## tetragonal MgF₂, substitutional Fe impurity at the Mg site, chemical potentials referenced to the elemental phases
r2SCAN with HSE06 band edges results
remark: not checked against measurements
formation energy (EF = Eg/2): 4.45 eV
equilibrium charge state for a mid-gap Fermi level: 0.00 e